Calculated properties

Calculations on an H atom (of a hydroxyl; nearest O at 1.018 and 1.60 Å; its O has In at 2.21 Å (which has 6 O), In at 2.25 Å (6 O), In at 2.30 Å (6 O)) at interstitial H (charge +1; as a hydroxyl; nearest metals In at 2.5 Å, In at 2.6 Å, In at 2.6 Å, In at 2.7 Å and Ga at 2.8 Å) in amorphous In-Ga-Zn oxide (In:Ga:Zn = 4:1:1) with LAK on r2SCAN geometries (remark: such values missed their lab check, which had only other elements; a learned potential made the glass) yield a quadrupole coupling C_Q of ²H of 0.152 MHz and a field-gradient asymmetry η of 0.06.